Compound	Symmetry	Theory	Remark	net spin moment [μB/atom]
TbAl₄	Imma	r2SCAN	4f moments left out	0.00